DFT results

Q: What does MS-B86bl give for FeZn2Al4Ga2 (#38) (remark: doubtful: it includes the strain energy of another functional's geometry)?
A: The enthalpy of mixing ΔH_mix from the P-62m end members FeZn2Al6 and FeZn2Ga6 is -11.88 meV per atom.